| formula | symmetry | functional | result |
|---|---|---|---|
| intermetallic Sr₂ZnAl | #38 | DFT-r2SCAN | average QTAIM atomic volume of Sr 24.7 Å³; average QTAIM atomic volume of Zn 41.5 Å³; average QTAIM atomic volume of Al 38.7 Å³ |
| intermetallic Cs₃K₂AuBi₂ | #166 | r2SCAN+rVV10 | average QTAIM atomic volume of Cs 40.9 Å³; average QTAIM atomic volume of K 25.0 Å³; average QTAIM atomic volume of Au 35.9 Å³; average QTAIM atomic volume of Bi 62.7 Å³ |
| intermetallic IrCuSn₂ | #164 | DFT-r2SCAN | average QTAIM atomic volume of Ir 22.4 Å³; average QTAIM atomic volume of Cu 14.3 Å³; average QTAIM atomic volume of Sn 20.0 Å³ |
| intermetallic Ba₄SrAu | #11 | DFT-r2SCAN | average QTAIM atomic volume of Ba 48.6 Å³; average QTAIM atomic volume of Sr 78.8 Å³; average QTAIM atomic volume of Au 51.7 Å³ |